Simulation summary

1. TaNbN2 in P4/mmm: r2SCAN (remark: doubtful) DOS near EF (about ±0.2 eV) 0.438 states/eV per atom, average Fermi velocity 8.309 10⁵ m/s
2. t-Se, +6.75% shear deformation between [1-100] and [0001]: LDA (remark: doubtful: the gap is so narrow that the bands may be inverted) hole conductivity effective mass (directional harmonic mean) 0.168 m_0 [measured: unstrained Se (trigonal, P3121): hole mass = 1.4 m_e (density-of-states)]